Simulation summary

CdO$_{6}$Sb$_{2}$(10$\bar{1}$1) (P312, No. 149) / r²SCAN (remark: may be polar) / specific surface energy: 1.24 J/m^2
Ba$_{5}$Nb$_{2}$O$_{11}$(0 2 1) (C2/c, No. 15) / r²SCAN / specific surface energy: 0.83 J/m^2
Cu$_{2}$Ge$_{2}$Th(1 1 6) (I4/mmm, No. 139) / r²SCAN / specific surface energy: 1.19 J/m^2
BeGeN$_{4}$SiZn(0 1 0) (Pc, No. 7) / r²SCAN / specific surface energy: 2.02 J/m^2
InSY$_{3}$(0 0 1) (Pnma, No. 62) / r²SCAN+rVV10 / specific surface energy: 1.27 J/m^2
GeTcTi(11$\bar{2}$1) (P$\bar{6}$2m, No. 189) / r²SCAN / specific surface energy: 2.17 J/m^2
BiKNaRbTe$_{3}$(1 0 0) (P2$_{1}$3, No. 198) / r²SCAN+rVV10 / specific surface energy: 0.28 J/m^2
Ba3(PO4)2 (R-3m), (0001) surface / r²SCAN / specific surface energy: 0.43 J/m^2
Ca$_{2}$InO$_{6}$Ta(1 1 0) (P2$_{1}$/c, No. 14) / r²SCAN / specific surface energy: 1.37 J/m^2
Ag$_{3}$SbTe$_{4}$(0 2 1) (C2/m, No. 12) / r²SCAN+rVV10 / specific surface energy: 0.46 J/m^2
SnGe2 (Imma), (011) surface / r²SCAN / specific surface energy: 0.84 J/m^2
AuFe$_{5}$Pt$_{4}$(2 1 1) (P4/m, No. 83) / r²SCAN / specific surface energy: 1.77 J/m^2